Q: What does ωB97X-D3(BJ) give for gaseous SiCl3(OH)⁺ (doublet, cation of: trichloro(hydroxy)silane)?
A: The zero-point vibrational energy is 0.529 eV, the ω_min (harmonic) is 112 cm⁻¹ and the highest harmonic frequency ω_max is 3874 cm⁻¹.

Q: What does a collision-limit estimate on CCSD(T)//PBE0-D3(BJ) with Lindemann falloff give for the gas-phase reaction Al(CH3CH(CH2)CH3)2(CH3O) → Al(CH3CH(CH2)CH3)(CH3O) + CH3CH(CH2)CH3 (remark: not checked against measurements)?
A: The lg(k_upper / s⁻¹) at 300 °C, 100 Pa of N2 is -9.3.

Q: What does LDA on r2SCAN+rVV10 geometries give for a vacuum-separated Hf0.5Zr0.5O2 (110) slab containing 8 cation planes and constructed from the tetragonal structure (space group P42/nmc) (Miller indices referred to a 3.6 × 3.6 × 5.2 Å cell, alternating Hf and Zr planes, 2 H2O adsorbed per 26 Å² cell on each surface) (remark: not checked against measurements)?
A: The energy of the uncleaved crystal above the bulk monoclinic phase (space group P21/c) is 84.7 meV per cation.

Task: estimate the rev-vdW-DF2 result for NH3 adsorbed on the (110) facet of tetragonal-phase MoSi2 terminated by molybdenum and silicon (remark: this method missed its lab check on binding energies).
Answer: Gibbs free energy change on adsorption (harmonic) at 200 °C and 10 Pa -0.06 eV, Gibbs free energy change on adsorption (harmonic) at 300 °C and 10 Pa 0.15 eV and Gibbs free energy change on adsorption (harmonic) at 400 °C and 10 Pa 0.37 eV

Q: What does r2SCAN+rVV10 give for SiH2Cl2 adsorbed on bare bixbyite In2O3(111) (coverage 0.56 per nm², intact) (remark: at best metastable, as a reacted form is lower in r2SCAN+rVV10)?
A: The length of the shortest adsorbate-to-surface H-In bond is 2.00 Å, the length of the shortest adsorbate-to-surface Si-O bond is 1.78 Å, the largest Δd(Si-Cl) on adsorption is 0.140 Å and the largest Δd(Si-H) on adsorption is 0.136 Å.

Task: estimate the ωB97X-D3(BJ) result for gaseous W(CO)4(SMe2) (name: tetracarbonyl(dimethyl sulfide)tungsten).
Answer: Hirshfeld atomic charge of W 0.08 e, lowest CO ligand charge (Hirshfeld) -0.15 e, highest net charge on an individual carbonyl ligand from Hirshfeld population analysis -0.05 e and Hirshfeld charge on the dimethyl sulfide ligand 0.29 e

Q: What does r2SCAN-D4//ωB97X-D3(BJ) give for the gas-phase dissociation SbEtCl2 → SbCl2 + C2H5 (remark: not checked against measurements)?
A: The bond strength (BDE, 0 K) is 2.16 eV.

Task: estimate the r2SCAN+rVV10 result for the etch step (*Si)2(*SiH)SiF + HF(g) → (*Si)(*SiH)SiF2 + *SiH (HF breaking the Si-Si back bond; biaxially strained by +2%) on hydrogen-passivated Si(100)-2×1 surface with one hydrogen atom on each dimer atom (computational cell spanning 1.23 nm² in the surface plane) (remark: this method missed its lab check on barriers).
Answer: E_act (adsorbed reactants → TS) 1.53 eV, relative TS energy (separated reactants = 0) 1.13 eV and backward barrier 2.09 eV

Q: What does LAK + Boltzmann transport with a constant mean free path give for YGa2 (P6/mmm, hexagonal) (structure optimized with r2SCAN) (remark: the same calculation in r2SCAN missed its lab check; the lattice has imaginary phonons at 295 K in one or more functionals)?
A: The apparent charge-carrier density from the modulus of the mean Hall constant at 295 K is 6.43 ×10²² cm⁻³ and the Hall mobility per nanometre of carrier mean free path (T = 295 K) is 0.637 cm2/V·s.

Task: estimate the r2SCAN+rVV10 result for the reaction aniline → NHPh* + H* (by N-H scission) on bare a-Al2O3 (cell footprint 1.11 nm²) (remark: one patch of a glass that a learned potential made).
Answer: H–O bond length of the newly formed bond in the product 0.96 Å and N–Al bond length of the newly formed bond in the product 1.83 Å

Task: estimate the scalar-relativistic r2SCAN result for an isolated pair of neutral Sc and Fe atoms (lowest electronic state found, head-on collision, by centre-of-mass energy) (remark: not checked against measurements).
Answer: turning-point distance for a collision energy of 1000 eV 0.503 Å and turning-point distance for a collision energy of 3000 eV 0.3369 Å

Task: estimate the PBE0-D3(BJ)/SMD//B3LYP-D4 with no outer waters and a literature proton hydration energy result for the aqueous equilibrium [Ce(C6H5O2)(H2O)7]²⁺ ⇌ [Ce(C6H4O2)(H2O)7]⁺ + H⁺ (ligand, in any protonation state: catecholate) (remark: the same calculation in ωB97M-V/SMD missed its lab check; the method's mean absolute error on like measurements is 4.1 log units).
Answer: acidity constant pK_a at 25 °C 7.7

Q: What does optB88-vdW//r2SCAN+rVV10 give for the reaction Mo(CO)6 → Mo(CO)5* + CO* at a full inhibitor layer of thiophene (bound by thiophene → C4H4S*; 2.7 per nm²) on bare W(110) (1.48 nm² cell) (remark: not checked against measurements; the top may be a constrained point on the way into the layer)?
A: The ETS − E(separated reactants) is 0.21 eV and the ETS(inhibited) − ETS(uninhibited), each at its best site is 4.71 eV.

Task: estimate the r2SCAN+rVV10//rev-vdW-DF2 result for the reaction cyclo[CH2CH2CHCHCH]* → CpH* + H* on Ru(10-15) (remark: the same calculation in rev-vdW-DF2 missed its lab check).
Answer: ETS − EIS, with the adsorbed reactant as initial state 0.14 eV

Q: What does ωB97X-D3(BJ) give for gaseous Rh(OH)2 (name: dihydroxorhodium)?
A: The Hirshfeld atomic charge of Rh is 0.49 e, the Hirshfeld group charge of each hydroxido ligand is -0.25 e, the Rh Hirshfeld spin population is 2.38 and the Hirshfeld spin density on each hydroxide ligand is 0.31.

Task: estimate the GGA-PBEsol result for Hf0.5Zr0.5O2 (Pca2₁) (one Hf16Zr16O64 quasi-random supercell as a single-domain (001) film, equibiaxial strain of +2%, Voigt axes set with 1 on the long axis and 3 on the polarization vector counted from the fluorite structure) (remark: not checked against measurements).
Answer: C44 82 GPa, C55 71 GPa and C66 105 GPa

Q: What does rev-vdW-DF2 give for solid Ti(C8H11)2Cl2 (C8H11 has SMILES Cc1c[c-](C)cc1C) (molecular crystal, SG C2/c, 2 f.u./primitive cell)?
A: The ⟨Ti–Cl⟩ is 2.360 Å, the ⟨Ti–C⟩ is 2.426 Å, the intermolecular d_min(C···H) is 2.57 Å, the intermolecular d_min(Cl···H) is 2.68 Å and the smallest intermolecular C–C separation is 3.45 Å.

Q: What does r²SCAN give for polar orthorhombic (space group No. 29) HfO2 with Sn on 3.12% of cation sites and uncompensated V_O on 3.12% of the O sublattice (fully relaxed (zero stress), one Hf31SnO62 SQS realization, single ferroelectric domain, Voigt axes 1 ∥ long lattice vector and 3 ∥ P counted from fluorite) (remark: not checked against measurements)?
A: The C44 is 91 GPa, the C55 is 86 GPa and the C66 is 118 GPa.

Task: estimate the rev-vdW-DF2 result for the Si3H8* → SiH3SiH2* + SiH3* step on the Ni/Si-terminated NiSi(010) slab (bulk axes ordered b < a < c) (remark: this method missed its lab check).
Answer: energy of the activated complex relative to the reactant in the gas phase -0.92 eV

Q: What does r2SCAN with semicore states give for an O atom (bonded to 1 In and 4 Zn at 1.91 to 2.31 Å) in amorphous In-Zn-O with In:Zn = 1:5 (quenched structure 2, no defects) (remark: such values missed their lab check; a learned potential made the glass)?
A: The electric quadrupole coupling constant C_Q of the O-17 nucleus is 2.51 MHz.

Q: What does r2SCAN+rVV10 give for the etch step (*N)SiF3 + PF5(g) → *N(PF4) + SiF4(g) (PF5 breaking the last Si-N back bond; once the site has reacted with 2 HF; the site also has a dative bond) on β-Si3N4(0001) with 6.0 NH2 and 6.0 NH per nm² (1.50 nm² cell) (remark: the reference surface relaxed to a lower form)?
A: The zero-point vibrational energy correction to the adsorption energy before reaction is 0.02 eV.

Task: estimate the rev-vdW-DF2 result for Mg in place of one Ta atom 1.2 Å below the Si-terminated TaSi2(10-12) surface (Mg relaxes off the site) (remark: this method missed its lab check on pure metals).
Answer: substitutional energy of Mg at the Ta site (μ_Mg and μ_Ta from the pure solids) 0.81 eV and energy of the impurity at this site relative to the same kind of site 4.2 Å deep (negative means more stable here) -1.95 eV

Q: What does scalar-relativistic ωB97M-V give for a single gas-phase pair of neutral Ga and Nb atoms (lowest state found, head-on (180° c.m. scattering), c.m. energies) (remark: not checked against measurements)?
A: The turning-point distance for a collision energy of 1000 eV is 0.612 Å and the turning-point distance for a collision energy of 3000 eV is 0.4341 Å.

Q: What does PBEsol ΔSCF on r2SCAN+rVV10 geometries give for a surface N atom (bonded to 5 Ti, and to Si of the adsorbate; level with the adsorbate-free surface's top heavy atom) beside intact adsorbed trisilylamine on pristine TiN(100) (adsorption density 0.86 nm⁻²) (remark: its lab check passed, but had no case like this; at best metastable, as a reacted form is lower)?
A: The Fermi-referenced N 1s XPS binding energy calibrated to a single measured peak is 397.65 eV and the ΔEB(N 1s) relative to the substrate line is 0.21 eV.

Task: estimate the r²SCAN result for the B_Si–H_i center in 4H-silicon carbide (4H polytype, charge 0, C3v symmetry, atom: the defect's B, with 1 H and 3 C as neighbours).
Answer: highest local vibrational mode (LVM) frequency with only this atom allowed to move 723 cm⁻¹, Einstein-oscillator wavenumber ν̃_E for one atom vibrating along its second-stiffest axis in an otherwise rigid lattice 722 cm⁻¹ and lowest principal Einstein frequency of the atom with the rest of the lattice held fixed 616 cm⁻¹

Task: estimate the ωB97M-V//ωB97X-D3(BJ) result for the reaction HfCl(OH)2(g) + e⁻ → HfCl(OH)(g) + OH⁻(g) (remark: not checked against measurements; the spin-orbit correction may lower a closed shell slightly too much).
Answer: thermodynamic energy threshold E_thr at 0 K 3.73 eV

Q: What does a mean-field microkinetic model on rev-vdW-DF2 (worse than guessing on published processes) give for thermal atomic layer deposition of iridium from Ir(cod)Cp and CH3OH on the Ir(211) surface (doses: 10 Pa for 2 s then 100 Pa for 10 s, with 5 s purges, cod: 1,5-cyclooctadiene) (remark: this model missed its lab check; every site acts as a step edge in the model; the model has no sink for the precursor's carbon, so any that stays limits growth; no growth of Ir, with solid C favoured; that may be false, as this functional puts deposition too far uphill)?
A: The net Ir atom uptake per ALD cycle at 100 °C is 0.00 atoms/nm², the net Ir atom uptake per ALD cycle at 200 °C is 0.00 atoms/nm², the net Ir atom uptake per ALD cycle at 300 °C is 0.00 atoms/nm² and the net Ir atom uptake per ALD cycle at 400 °C is 0.00 atoms/nm².

Task: estimate the ωB97M-V//ωB97X-D3(BJ) result for gaseous GeI⁻ (triplet, anion of: iodogermylidyne radical) (remark: the singlet is spin-contaminated, so the true gap is probably about twice this).
Answer: ΔE_elec(singlet − triplet) 0.23 eV

Task: estimate the r2SCAN+rVV10//rev-vdW-DF2 result for vanadium trialuminide(103) (I4/mmm, tetragonal) (outer planes as cut: Al/V/Al/Al at depths of 0.0/0.6/1.1/1.7 Å, axes: 3.8 × 3.8 × 8.3 Å) (remark: not checked against measurements).
Answer: surface formation energy (at mid-range chemical potentials) 2.53 J/m2

Task: estimate the ωB97M-V//ωB97X-D3(BJ) result for gaseous GaMe2(O2CH) (name: (formato)dimethylgallium).
Answer: C 2p AO contribution to the ionized MO (vertical ionization) 77 %, Ga 4p AO contribution to the ionized MO (vertical ionization) 10 %, H 1s AO contribution to the ionized MO (vertical ionization) 6 % and root-mean-square radius of the orbital emptied on vertical ionisation 1.9 Å

Task: estimate the optB88-vdW//rev-vdW-DF2 result for Ni5P2 (P6_3cm, hexagonal) (remark: not checked against measurements; has imaginary modes).
Answer: enthalpy of formation (from solid Ni and black phosphorus) -0.40 eV atom⁻¹

Q: What does ωB97M-V/SMD//B3LYP-D4 give for the aqueous cleavage of the Si-O bond of Si(OSi(OH)3)F2-OSi(OH)3 (a cluster model of SiO2) by water (associative pathway in pure water, 3 extra explicit H2O) (remark: this method missed its lab check)?
A: The activation free energy at 25 °C (largest rise from the reactants or any earlier minimum) is 38.6 kJ mol⁻¹ and the log10 of the reaction rate per bond in 1/s from the Eyring equation for pure water at 25 °C is 6.0.